DFT results

[DFT (PBE)] rutile-type iridium oxide, under biaxial strain of -1.5% in the (001) plane: DOS within ~0.2 eV of EF = 0.491 states/eV per atom, E_strained − E_unstrained = 7.339 meV/atom, average in-plane stress (tensile positive) = -7.016 GPa